Computed values

compound  symmetry  system  method  remark  energy of formation [eV]
HgSTe3Zn3  Amm2, No. 38  neutral Zn-on-Hg antisite defect (ZnHg), 32-atom supercell, elemental reference states  DFT (PBEsol)  -  -0.65
AuCa5Zn4  P4/mmm, No. 123  neutral vacant Ca site (VCa) (site 2 of 3), 40-atom supercell, elemental reference states  hybrid DFT (HSE06)  doubtful: it includes the strain energy of another functional's geometry  1.39
BaCuBiTe3  P-1  neutral Cu vacancy, 36-atom cell, from the pure elements  PET-OMat-S+D3(BJ) (machine-learned potential)  -  0.18
Hf3SSe3Te2  P3m1, No. 156  neutral vacant Te site (VTe) (site 1 of 2), 36-atom supercell, elemental reference states  r2SCAN+D3(BJ)  -  3.33
InS4Sc6  P21/m, No. 11  neutral native In interstitial (In_i), 44-atom supercell, elemental reference states  DFT (r2SCAN)  -  3.47
SSe3Zn4  P3m1, No. 156  neutral vacant Se site (VSe) (site 2 of 3), 32-atom supercell, elemental reference states  PET-MAD-S 1.6+D3(BJ) (machine-learned potential)  -  3.96
FeMg6O8V  P4/mmm, No. 123  neutral vanadium-on-Mg antisite defect (site 1 of 3), 32-atom supercell, elemental reference states  DFT (PBEsol)  -  2.45
Ga3Mg3Ru2  P-62m, No. 189  neutral Ga-on-Mg antisite defect (GaMg), 24-atom supercell, elemental reference states  hybrid DFT (HSE06)  doubtful: it includes the strain energy of another functional's geometry  -0.08
Ga2PdSrZn  I-4m2, No. 119  neutral vacant Sr site (VSr), 25-atom supercell, elemental reference states  MACE-MPA-0 (machine-learned potential)  -  2.96
CoV5  Cmmm, No. 65  neutral vacant vanadium site (Va_V) (next to 4 Co and 4 V), 36-atom supercell, Co-rich conditions  DFT (r2SCAN)  -  2.73
Ta2VW3  P4/mmm  neutral W vacancy (14-fold site), 24-atom cell, from the pure elements  optB88-vdW  doubtful: it includes the strain energy of another functional's geometry  3.15
Pd7Y  Fm-3m, No. 225  neutral vacant Pd site (VPd) (next to 10 Pd and 2 Y), 32-atom supercell, Pd-rich conditions  PET-MAD-S 1.6 (machine-learned potential)  -  1.41